Simulation summary

| Crystal | Case | Functional | Remark | Nuclear quadrupole coupling constant C_Q of ¹⁷O [MHz] |
|---|---|---|---|---|
| amorphous InGaZnO4 | O atom (bonded to 1 In, 1 Ga and 1 Zn; 2.87 Å from the defect) at an O vacancy holding two H (charge 0; as two H on metals; the missing O was bonded to 2 In, 1 Ga and 1 Zn; nearest metals In at 2.1 Å, Zn at 2.2 Å, Ga at 2.3 Å, In at 2.6 Å and Zn at 3.0 Å) | LAK on r2SCAN geometries | such values missed their lab check; a learned potential made the glass | 4.86 |